Simulation summary

DFT (PBE) predicts that a neutral Si vacancy (site 2 of 2) in NbSiC2 (P3m1) (32-atom cell, from the pure elements) (remark: doubtful: it includes the strain energy of another functional's geometry) has a formation energy of 5.69 eV.

SevenNet-l3i5 (machine-learned potential) predicts that the point defect V_O× (next to 3 Al and 1 Zn) in cubic MgZnAl4O8 (F-43m) (28-atom cell, from the pure elements) has a formation energy of 6.24 eV.

DFT (PBE) predicts that the point defect O_i× in trigonal CaZrO3 (P3m1) (under +2% of biaxial strain in the (0001) plane (on the ordered crystal's own axes), 30-atom cell, from the pure elements) (remark: doubtful: it includes the strain energy of another functional's geometry) has a formation energy of 0.88 eV.

DFT (PBEsol) predicts that the point defect Ta_Sn× in cubic Ta6SnPb (Pm-3) (32-atom cell, from the pure elements) has a formation energy of -0.31 eV.